Relaxed structures from a DFT study of interstitial N at the threading edge (a-type) dislocation in AlN (P63mc)

They can include metastable forms and reference structures, such as a clean host or a free molecule. Learned potentials proposed many of the starting structures, and made any amorphous part.

The defect in the perfect supercell (Al336N337, charge -3), relaxed in r2SCAN:
673
Lattice="17.088 -18.8346 0 20.1949 18.8346 0 0 0 9.9566" pbc="T T T"
Al 17.261 -16.939 0.032
Al 30.896 1.896 0.032
Al 17.088 15.049 0.032
N 32.628 -0.892 1.805
N 35.724 -0.892 1.805
N 34.176 1.79 1.805
N 17.174 -16.989 1.921
N 15.549 -14.347 1.855
N 18.671 -14.321 1.884
N 21.769 -14.338 1.888
N 10.869 -11.652 1.879
N 13.982 -11.656 1.874
N 17.095 -11.652 1.88
N 23.312 -11.652 1.889
N 20.21 -11.643 1.887
N 9.318 -8.964 1.885
N 12.428 -8.966 1.884
N 15.535 -8.966 1.884
N 18.645 -8.964 1.887
N 21.755 -8.961 1.889
N 24.86 -8.965 1.889
N 7.767 -6.275 1.886
N 10.875 -6.277 1.888
N 13.982 -6.277 1.888
N 17.088 -6.277 1.889
N 20.196 -6.276 1.889
N 23.304 -6.275 1.888
N 26.41 -6.277 1.885
N 29.515 -6.285 1.88
N 6.215 -3.587 1.884
N 9.322 -3.588 1.888
N 12.429 -3.589 1.89
N 15.535 -3.589 1.891
N 18.641 -3.589 1.891
N 21.748 -3.588 1.889
N 24.855 -3.587 1.885
N 27.962 -3.587 1.875
N 31.075 -3.599 1.856
N 1.561 -0.883 1.855
N 4.668 -0.893 1.88
N 7.773 -0.897 1.887
N 10.877 -0.899 1.891
N 13.982 -0.9 1.892
N 17.087 -0.9 1.892
N 20.192 -0.9 1.891
N 23.297 -0.898 1.888
N 26.401 -0.894 1.88
N 29.508 -0.884 1.856
N 3.146 1.807 1.884
N 6.234 1.799 1.888
N 9.331 1.793 1.89
N 12.431 1.79 1.892
N 15.534 1.789 1.893
N 18.637 1.789 1.892
N 21.739 1.792 1.89
N 24.836 1.797 1.887
N 27.924 1.806 1.884
N 30.984 1.845 1.921
N 7.779 4.488 1.89
N 10.879 4.481 1.891
N 13.982 4.478 1.892
N 17.086 4.477 1.892
N 20.19 4.479 1.891
N 23.291 4.485 1.889
N 26.39 4.495 1.887
N 29.487 4.513 1.884
N 32.609 4.488 1.855
N 9.326 7.176 1.89
N 12.427 7.166 1.891
N 15.533 7.163 1.891
N 18.64 7.163 1.89
N 21.745 7.169 1.889
N 24.846 7.18 1.888
N 27.949 7.191 1.886
N 13.976 9.847 1.888
N 17.087 9.844 1.888
N 20.197 9.848 1.887
N 10.875 9.863 1.888
N 23.299 9.866 1.886
N 26.403 9.873 1.887
N 15.525 12.519 1.885
N 18.649 12.52 1.884
N 21.748 12.552 1.879
N 24.854 12.56 1.883
N 17.088 15.151 1.921
N 20.188 15.237 1.855
N 23.302 15.249 1.874
Al 13.981 -15.279 2.404
Al 31.099 -1.775 2.405
Al 34.176 -1.808 2.358
Al 32.608 0.907 2.358
Al 35.744 0.907 2.358
Al 20.165 17.06 2.405
Al 17.101 -15.229 2.483
Al 20.201 -15.242 2.474
Al 12.429 -12.573 2.456
Al 15.533 -12.574 2.456
Al 21.753 -12.552 2.478
Al 18.648 -12.547 2.476
Al 10.874 -9.871 2.472
Al 13.981 -9.877 2.47
Al 17.087 -9.872 2.473
Al 20.199 -9.86 2.478
Al 23.307 -9.861 2.479
Al 26.413 -9.862 2.478
Al 9.318 -7.176 2.476
Al 12.426 -7.181 2.476
Al 15.534 -7.181 2.477
Al 18.643 -7.177 2.478
Al 21.753 -7.171 2.479
Al 24.863 -7.169 2.477
Al 27.969 -7.169 2.473
Al 4.648 -4.476 2.47
Al 7.761 -4.483 2.476
Al 10.871 -4.487 2.478
Al 13.98 -4.489 2.479
Al 17.088 -4.488 2.48
Al 20.198 -4.485 2.479
Al 23.309 -4.481 2.477
Al 26.421 -4.477 2.471
Al 29.532 -4.472 2.457
Al 3.089 -1.784 2.457
Al 6.206 -1.792 2.473
Al 9.318 -1.796 2.478
Al 12.426 -1.798 2.481
Al 15.534 -1.798 2.481
Al 18.642 -1.797 2.481
Al 21.752 -1.795 2.479
Al 24.863 -1.791 2.473
Al 27.981 -1.784 2.457
Al 1.573 0.901 2.483
Al 4.669 0.899 2.476
Al 7.771 0.896 2.479
Al 10.875 0.894 2.481
Al 13.981 0.893 2.482
Al 17.087 0.893 2.482
Al 20.193 0.894 2.481
Al 23.299 0.896 2.479
Al 26.401 0.899 2.476
Al 29.496 0.902 2.483
Al 6.218 3.59 2.478
Al 9.323 3.586 2.48
Al 12.428 3.584 2.482
Al 15.534 3.584 2.482
Al 18.641 3.584 2.482
Al 21.747 3.586 2.48
Al 24.852 3.589 2.478
Al 27.956 3.593 2.474
Al 31.056 3.606 2.483
Al 7.771 6.281 2.479
Al 10.875 6.277 2.481
Al 13.981 6.275 2.481
Al 17.088 6.275 2.481
Al 20.195 6.276 2.48
Al 23.301 6.278 2.479
Al 26.405 6.283 2.477
Al 29.509 6.288 2.475
Al 12.427 8.966 2.479
Al 15.534 8.965 2.479
Al 18.642 8.965 2.478
Al 21.749 8.967 2.478
Al 24.851 8.974 2.476
Al 27.957 8.975 2.476
Al 13.978 11.652 2.477
Al 17.088 11.654 2.475
Al 20.198 11.653 2.476
Al 23.295 11.667 2.472
Al 26.402 11.666 2.475
Al 15.527 14.333 2.484
Al 18.649 14.333 2.483
Al 21.732 14.363 2.456
N 13.981 -15.222 4.304
N 31.049 -1.804 4.304
N 34.176 -1.803 4.279
N 32.613 0.904 4.279
N 35.739 0.905 4.279
N 20.215 17.031 4.304
N 17.097 -15.228 4.374
N 20.207 -15.239 4.372
N 12.425 -12.546 4.358
N 15.538 -12.546 4.358
N 18.651 -12.543 4.374
N 21.757 -12.549 4.377
N 10.872 -9.859 4.372
N 13.981 -9.86 4.37
N 17.091 -9.859 4.373
N 20.201 -9.857 4.377
N 23.307 -9.861 4.378
N 26.41 -9.867 4.378
N 9.32 -7.171 4.376
N 12.427 -7.173 4.376
N 15.535 -7.173 4.377
N 18.643 -7.171 4.378
N 21.751 -7.17 4.378
N 24.857 -7.173 4.377
N 27.961 -7.179 4.373
N 4.662 -4.483 4.37
N 7.768 -4.483 4.375
N 10.875 -4.484 4.378
N 13.981 -4.485 4.379
N 17.088 -4.484 4.38
N 20.195 -4.483 4.379
N 23.302 -4.483 4.377
N 26.407 -4.485 4.37
N 29.511 -4.49 4.358
N 3.116 -1.793 4.358
N 6.219 -1.793 4.373
N 9.324 -1.795 4.378
N 12.429 -1.796 4.38
N 15.534 -1.796 4.381
N 18.64 -1.796 4.381
N 21.745 -1.794 4.379
N 24.85 -1.793 4.373
N 27.954 -1.794 4.358
N 1.572 0.898 4.374
N 4.674 0.9 4.374
N 7.776 0.897 4.378
N 10.879 0.894 4.38
N 13.982 0.893 4.382
N 17.086 0.893 4.382
N 20.19 0.894 4.38
N 23.293 0.896 4.378
N 26.396 0.899 4.374
N 29.497 0.897 4.374
N 6.223 3.591 4.377
N 9.326 3.586 4.38
N 12.429 3.583 4.381
N 15.534 3.582 4.382
N 18.639 3.582 4.381
N 21.743 3.585 4.38
N 24.847 3.589 4.377
N 27.951 3.595 4.372
N 31.061 3.606 4.374
N 7.773 6.28 4.379
N 10.876 6.274 4.38
N 13.98 6.271 4.38
N 17.087 6.27 4.38
N 20.193 6.272 4.38
N 23.298 6.277 4.378
N 26.402 6.284 4.376
N 29.507 6.291 4.373
N 12.425 8.961 4.378
N 15.533 8.958 4.378
N 18.641 8.959 4.378
N 21.749 8.963 4.377
N 24.852 8.971 4.376
N 27.957 8.977 4.375
N 13.976 11.647 4.375
N 17.087 11.647 4.373
N 20.199 11.648 4.374
N 23.302 11.658 4.372
N 26.407 11.664 4.375
N 15.524 14.336 4.374
N 18.651 14.336 4.374
N 21.753 14.346 4.358
Al 15.525 -14.363 4.945
Al 31.077 -3.57 4.945
Al 1.536 -0.896 4.945
Al 29.534 -0.897 4.945
Al 32.63 -0.891 4.891
Al 35.723 -0.891 4.891
Al 34.176 1.788 4.891
Al 32.632 4.472 4.945
Al 20.187 15.265 4.945
Al 17.058 -17.056 4.959
Al 18.638 -14.353 4.966
Al 21.748 -14.35 4.966
Al 10.877 -11.666 4.958
Al 13.981 -11.671 4.952
Al 17.084 -11.667 4.959
Al 20.196 -11.658 4.966
Al 23.304 -11.657 4.968
Al 9.32 -8.971 4.964
Al 12.428 -8.976 4.962
Al 15.534 -8.976 4.963
Al 18.641 -8.972 4.965
Al 21.752 -8.966 4.967
Al 24.86 -8.965 4.967
Al 7.763 -6.277 4.965
Al 10.872 -6.282 4.966
Al 13.98 -6.284 4.966
Al 17.088 -6.282 4.967
Al 20.197 -6.279 4.968
Al 23.307 -6.275 4.966
Al 26.416 -6.272 4.963
Al 29.522 -6.269 4.96
Al 6.206 -3.585 4.962
Al 9.317 -3.589 4.966
Al 12.426 -3.592 4.968
Al 15.534 -3.592 4.969
Al 18.643 -3.59 4.969
Al 21.753 -3.588 4.968
Al 24.864 -3.584 4.963
Al 27.974 -3.58 4.953
Al 4.651 -0.895 4.959
Al 7.763 -0.898 4.966
Al 10.872 -0.9 4.969
Al 13.98 -0.901 4.971
Al 17.088 -0.901 4.971
Al 20.197 -0.899 4.97
Al 23.307 -0.897 4.966
Al 26.419 -0.895 4.96
Al 3.101 1.794 4.966
Al 6.213 1.794 4.966
Al 9.321 1.792 4.969
Al 12.428 1.791 4.971
Al 15.534 1.791 4.971
Al 18.641 1.791 4.971
Al 21.748 1.792 4.969
Al 24.857 1.794 4.966
Al 27.969 1.794 4.966
Al 31.1 1.778 4.959
Al 7.768 4.485 4.968
Al 10.875 4.483 4.97
Al 13.981 4.482 4.971
Al 17.088 4.482 4.971
Al 20.194 4.483 4.97
Al 23.302 4.484 4.968
Al 26.41 4.485 4.965
Al 29.519 4.482 4.965
Al 9.323 7.177 4.969
Al 12.428 7.174 4.969
Al 15.535 7.174 4.969
Al 18.641 7.174 4.969
Al 21.748 7.175 4.968
Al 24.854 7.178 4.966
Al 27.961 7.177 4.964
Al 10.878 9.87 4.966
Al 13.982 9.867 4.967
Al 17.088 9.868 4.966
Al 20.194 9.867 4.966
Al 23.298 9.871 4.965
Al 26.405 9.87 4.965
Al 15.537 12.564 4.966
Al 18.639 12.564 4.966
Al 21.742 12.566 4.959
Al 24.848 12.563 4.962
Al 17.088 15.284 4.96
Al 23.29 15.255 4.952
N 32.559 -0.932 6.74
N 35.793 -0.931 6.74
N 34.176 1.869 6.74
N 17.078 -17.045 6.845
N 15.546 -14.33 6.841
N 31.059 -3.604 6.842
N 1.575 -0.895 6.842
N 29.495 -0.896 6.842
N 31.08 1.79 6.845
N 32.612 4.505 6.841
N 20.205 15.231 6.841
N 17.088 15.261 6.845
N 18.658 -14.338 6.858
N 21.762 -14.342 6.865
N 13.982 -11.652 6.853
N 23.31 -11.654 6.867
N 10.869 -11.65 6.858
N 17.094 -11.649 6.859
N 20.206 -11.649 6.863
N 9.318 -8.963 6.864
N 12.427 -8.965 6.862
N 15.536 -8.965 6.863
N 18.645 -8.963 6.865
N 21.754 -8.963 6.867
N 24.859 -8.966 6.867
N 7.767 -6.276 6.865
N 10.875 -6.277 6.866
N 13.982 -6.277 6.866
N 17.089 -6.277 6.867
N 20.196 -6.276 6.868
N 23.304 -6.276 6.866
N 26.409 -6.278 6.863
N 29.512 -6.286 6.859
N 6.217 -3.587 6.862
N 9.323 -3.588 6.867
N 12.429 -3.589 6.868
N 15.535 -3.589 6.869
N 18.641 -3.589 6.869
N 21.747 -3.588 6.867
N 24.853 -3.587 6.863
N 27.958 -3.589 6.854
N 4.671 -0.895 6.859
N 7.773 -0.897 6.866
N 10.877 -0.899 6.869
N 13.982 -0.9 6.87
N 17.087 -0.9 6.87
N 20.192 -0.899 6.869
N 23.296 -0.898 6.866
N 26.399 -0.896 6.859
N 3.124 1.804 6.858
N 6.227 1.798 6.864
N 9.328 1.793 6.868
N 12.431 1.79 6.87
N 15.534 1.789 6.871
N 18.638 1.79 6.87
N 21.741 1.792 6.868
N 24.843 1.796 6.864
N 27.946 1.803 6.858
N 7.777 4.487 6.868
N 10.878 4.482 6.869
N 13.982 4.478 6.87
N 17.086 4.478 6.87
N 20.19 4.479 6.869
N 23.293 4.484 6.867
N 26.396 4.492 6.864
N 29.501 4.496 6.857
N 9.325 7.175 6.868
N 12.428 7.168 6.868
N 15.533 7.165 6.868
N 18.64 7.166 6.868
N 21.745 7.17 6.867
N 24.848 7.179 6.866
N 27.953 7.185 6.862
N 10.875 9.863 6.866
N 13.979 9.853 6.864
N 17.087 9.851 6.865
N 20.195 9.855 6.863
N 23.3 9.865 6.864
N 26.404 9.871 6.864
N 15.534 12.539 6.858
N 18.641 12.54 6.858
N 21.751 12.55 6.858
N 24.855 12.558 6.862
N 23.306 15.247 6.853
Al 13.981 -15.26 7.411
Al 17.08 -15.275 7.439
Al 12.427 -12.567 7.445
Al 15.535 -12.567 7.446
Al 18.642 -12.559 7.448
Al 13.981 -9.875 7.45
Al 4.65 -4.478 7.449
Al 29.528 -4.477 7.446
Al 3.096 -1.786 7.446
Al 27.974 -1.786 7.446
Al 31.083 -1.785 7.412
Al 1.524 0.907 7.439
Al 4.657 0.899 7.449
Al 26.413 0.899 7.449
Al 29.546 0.907 7.439
Al 31.077 3.56 7.439
Al 29.515 6.277 7.447
Al 13.985 11.663 7.449
Al 20.191 11.663 7.448
Al 15.557 14.374 7.439
Al 18.619 14.374 7.439
Al 21.736 14.358 7.446
Al 20.182 17.05 7.411
Al 20.193 -15.247 7.451
Al 21.751 -12.554 7.454
Al 10.873 -9.87 7.452
Al 17.088 -9.871 7.452
Al 20.198 -9.864 7.454
Al 23.306 -9.862 7.456
Al 26.412 -9.863 7.457
Al 9.318 -7.176 7.454
Al 12.426 -7.18 7.454
Al 15.534 -7.181 7.455
Al 18.643 -7.177 7.456
Al 21.753 -7.172 7.456
Al 24.862 -7.17 7.455
Al 27.969 -7.17 7.453
Al 7.761 -4.483 7.454
Al 10.871 -4.487 7.457
Al 13.98 -4.489 7.458
Al 17.088 -4.488 7.458
Al 20.198 -4.485 7.458
Al 23.308 -4.481 7.455
Al 26.419 -4.478 7.45
Al 6.208 -1.792 7.452
Al 9.318 -1.795 7.457
Al 12.426 -1.798 7.459
Al 15.534 -1.798 7.46
Al 18.642 -1.797 7.459
Al 21.752 -1.794 7.457
Al 24.862 -1.791 7.453
Al 7.767 0.896 7.455
Al 10.874 0.894 7.458
Al 13.981 0.893 7.46
Al 17.088 0.893 7.46
Al 20.194 0.895 7.459
Al 23.302 0.897 7.455
Al 6.215 3.588 7.455
Al 9.322 3.586 7.458
Al 12.428 3.585 7.459
Al 15.534 3.584 7.46
Al 18.641 3.585 7.459
Al 21.748 3.586 7.458
Al 24.855 3.588 7.454
Al 27.964 3.588 7.451
Al 7.77 6.28 7.457
Al 10.875 6.277 7.458
Al 13.981 6.276 7.458
Al 17.088 6.276 7.458
Al 20.195 6.277 7.457
Al 23.301 6.278 7.456
Al 26.407 6.281 7.453
Al 12.429 8.969 7.455
Al 15.535 8.968 7.455
Al 18.641 8.968 7.455
Al 21.747 8.969 7.454
Al 24.852 8.973 7.454
Al 27.959 8.972 7.453
Al 17.088 11.663 7.452
Al 23.296 11.665 7.452
Al 26.403 11.664 7.453
Al 34.176 -1.643 7.576
Al 32.751 0.825 7.576
Al 35.601 0.825 7.576
N 34.176 0.002 8.601
N 13.981 -15.263 9.305
N 17.159 -15.165 9.336
N 12.424 -12.553 9.343
N 15.539 -12.553 9.343
N 18.667 -12.516 9.347
N 13.981 -9.863 9.349
N 4.659 -4.481 9.349
N 29.518 -4.487 9.344
N 3.109 -1.788 9.343
N 27.96 -1.79 9.344
N 31.085 -1.783 9.305
N 1.658 0.92 9.336
N 4.706 0.9 9.347
N 26.364 0.898 9.347
N 29.412 0.919 9.336
N 30.999 3.669 9.336
N 29.492 6.319 9.346
N 13.96 11.62 9.347
N 20.214 11.621 9.347
N 15.501 14.25 9.336
N 18.675 14.251 9.336
N 21.746 14.35 9.343
N 20.178 17.052 9.305
N 20.23 -15.226 9.354
N 21.764 -12.542 9.355
N 10.872 -9.858 9.351
N 17.091 -9.858 9.352
N 23.309 -9.858 9.356
N 26.41 -9.866 9.356
N 20.205 -9.848 9.354
N 9.32 -7.17 9.354
N 12.428 -7.173 9.354
N 15.535 -7.173 9.355
N 18.643 -7.17 9.356
N 21.753 -7.167 9.356
N 24.858 -7.172 9.355
N 27.96 -7.178 9.352
N 7.768 -4.482 9.354
N 10.875 -4.484 9.356
N 13.981 -4.485 9.357
N 17.088 -4.484 9.358
N 20.195 -4.483 9.357
N 23.303 -4.482 9.355
N 26.41 -4.483 9.35
N 6.22 -1.794 9.352
N 9.325 -1.795 9.356
N 12.429 -1.796 9.358
N 15.534 -1.797 9.359
N 18.639 -1.796 9.359
N 21.745 -1.795 9.357
N 24.85 -1.794 9.352
N 7.786 0.896 9.354
N 10.882 0.893 9.358
N 13.983 0.892 9.36
N 17.085 0.892 9.36
N 20.187 0.893 9.358
N 23.283 0.895 9.355
N 6.233 3.593 9.355
N 9.329 3.586 9.358
N 12.43 3.582 9.359
N 15.534 3.58 9.36
N 18.638 3.581 9.359
N 21.74 3.584 9.357
N 24.838 3.59 9.355
N 27.929 3.608 9.353
N 7.775 6.282 9.357
N 10.875 6.272 9.358
N 13.979 6.268 9.358
N 17.086 6.267 9.358
N 20.193 6.269 9.357
N 23.297 6.276 9.356
N 26.395 6.291 9.354
N 15.53 8.949 9.356
N 18.644 8.95 9.355
N 12.42 8.953 9.355
N 21.754 8.955 9.354
N 24.851 8.974 9.354
N 27.953 8.986 9.352
N 17.087 11.621 9.354
N 23.303 11.659 9.351
N 26.406 11.667 9.353
N 34.176 -2.127 9.467
N 32.333 1.066 9.467
N 36.02 1.067 9.467
Al 32.77 -0.81 9.79
Al 35.582 -0.81 9.79
Al 34.176 1.626 9.79
Al 15.535 -14.395 9.907
Al 18.675 -14.308 9.939
Al 21.764 -14.34 9.945
Al 10.876 -11.668 9.935
Al 13.981 -11.679 9.93
Al 17.086 -11.668 9.935
Al 23.309 -11.653 9.946
Al 20.207 -11.643 9.943
Al 9.32 -8.969 9.942
Al 12.428 -8.977 9.94
Al 15.533 -8.977 9.941
Al 18.642 -8.971 9.943
Al 21.755 -8.961 9.946
Al 24.861 -8.963 9.945
Al 7.763 -6.276 9.943
Al 10.873 -6.282 9.944
Al 13.98 -6.284 9.945
Al 17.088 -6.283 9.946
Al 20.197 -6.278 9.946
Al 23.308 -6.273 9.945
Al 26.417 -6.27 9.941
Al 29.524 -6.269 9.936
Al 6.205 -3.585 9.94
Al 9.317 -3.589 9.945
Al 12.426 -3.592 9.947
Al 15.534 -3.592 9.948
Al 18.643 -3.591 9.947
Al 21.753 -3.588 9.946
Al 24.865 -3.584 9.941
Al 27.982 -3.576 9.93
Al 31.111 -3.562 9.907
Al 1.512 -0.871 9.907
Al 4.65 -0.894 9.935
Al 7.764 -0.898 9.943
Al 10.873 -0.9 9.947
Al 13.98 -0.901 9.949
Al 17.088 -0.901 9.949
Al 20.196 -0.9 9.948
Al 23.306 -0.897 9.944
Al 26.42 -0.893 9.936
Al 29.557 -0.871 9.907
Al 3.159 1.803 9.939
Al 6.232 1.796 9.944
Al 9.327 1.792 9.947
Al 12.429 1.79 9.949
Al 15.534 1.789 9.95
Al 18.639 1.79 9.949
Al 21.743 1.792 9.947
Al 24.838 1.795 9.944
Al 27.911 1.803 9.939
Al 32.622 4.439 9.907
Al 7.775 4.487 9.947
Al 10.876 4.482 9.948
Al 13.981 4.48 9.949
Al 17.087 4.48 9.949
Al 20.193 4.481 9.948
Al 23.296 4.485 9.946
Al 26.394 4.494 9.944
Al 29.483 4.527 9.938
Al 9.325 7.178 9.947
Al 12.426 7.169 9.947
Al 15.534 7.168 9.948
Al 18.641 7.168 9.947
Al 21.748 7.171 9.946
Al 24.849 7.181 9.945
Al 27.95 7.192 9.942
Al 17.088 9.849 9.945
Al 10.878 9.87 9.944
Al 13.975 9.85 9.944
Al 20.201 9.851 9.944
Al 23.297 9.872 9.942
Al 26.402 9.875 9.943
Al 15.516 12.509 9.939
Al 18.66 12.51 9.939
Al 21.74 12.566 9.935
Al 24.847 12.566 9.94
Al 20.154 15.273 9.907
Al 23.283 15.26 9.93
